non-crystalline SiO2 with 4.1 surface OH groups per square nanometer, (cyclopentadienyl)tris(dimethylamido)zirconium adsorbed on a full inhibitor layer of (dimethylamino)trimethylsilane (bound by SiMe3(NMe2) + H* → SiC3H9* + C2H7N; 2.8 per nm²), less one molecule per cell,, surface cell area 1.45 nm² by r2SCAN+rVV10 (remark: one patch of a glass that a learned potential made; the slab has a lower form) => d(H_ads–O_surf), shortest 2.23 Å, h(Zr) of the precursor above the uppermost heavy atom of the unperturbed layer 2.0 Å, net QTAIM (Bader) charge of the adsorbed species 0.01 e
AlN(0001), with NH2 on three in four of the top Al atoms and NH3 on the rest, carrying the product of N-H* + Ru(acac)3 → N-Ru(acac)2* + Hacac, H2 adsorbed, surface cell area 1.00 nm² by r2SCAN+rVV10 (remark: the polar slab has an unscreened field; the precursor's own reaction is doubtful) => d(H_ads–O_surf), shortest 2.55 Å, net QTAIM (Bader) charge of the adsorbed species -0.01 e
amorphous MoO3 with 4.1 OH per nm² (a model of molybdenum's native oxide), carrying the product of O-H* + Ru(acac)2(CO)2 → O-Ru(acac)(CO)2* + Hacac, H2 adsorbed, 1.46 nm² cell by r2SCAN+rVV10 (remark: one patch of a glass that a learned potential made; the precursor's own reaction is doubtful) => d(H_ads–O_surf), shortest 2.59 Å, net QTAIM (Bader) charge of the adsorbed species 0.00 e
bare (111) face of platinum, H2O adsorbed on a full inhibitor layer of trimethoxy(propyl)silane (bound by Si(nPr)(OMe)3 → SiC6H15O3* + ½ H2; 1.8 per nm²), surface cell area 1.67 nm² by r2SCAN+rVV10 => d(H_ads–O_surf), shortest 1.98 Å, net QTAIM (Bader) charge of the adsorbed species -0.02 e